DFT results

Compound & Functional & Contact coupling a of ¹³C at C1 [MHz] & Nuclear memories per centre & Ramsey time T2* [µs] \\
\hline
NV⁻ in diamond at (+2, +2, +2)% strain, 1.1% ¹³C & VASP (PBE) and PyCCE & 86.9 & 0.324 & 2.41 \\